We ran DFT-HSE06 on interstitial O in amorphous InGaZnO4 of low density (5.24 g/cm³) (mean over sites, Fermi level at the conduction band minimum, against ½O2) (remark: a learned potential made the glass; not checked against measurements, and a related check on crystals missed) and found that its defect formation energy, q = 0 is 0.93 eV and its defect formation energy, q = -2 is -1.17 eV.
We ran optB88-vdW//rev-vdW-DF2 on Ru(chd) adsorbed on Ru(0001) precovered with 1.9 C6H6 per nm² (1.59 nm² cell, chd: 1,3-cyclohexadiene) (remark: the same calculation in rev-vdW-DF2 missed its lab check on clean surfaces) and found that its formation energy referenced to solid Ru and gas-phase CH4 and H2 is 5.87 eV.
When atomic O on CH2CHCH2-precovered Mo(110) (1.8 CH2CHCH2/nm²) (slab cell with a surface area of 1.12 nm²) is calculated with r2SCAN+rVV10//rev-vdW-DF2 (remark: the same calculation in rev-vdW-DF2 missed its lab check on clean surfaces), the ΔEf [H2O(g)/H2(g) reference] is -2.08 eV and the adsorption energy relative to that on the clean surface (positive = destabilized) is -0.16 eV.
We ran rev-vdW-DF2 on atomic O adsorbed on Ir(111) precovered with 11.6 F per nm² (1.03 nm² cell) (remark: this method missed its lab check on clean surfaces) and found that its ΔEf [H2O(g)/H2(g) reference] is 0.59 eV and its adsorption energy relative to that on the clean surface (positive = destabilized) is 0.15 eV.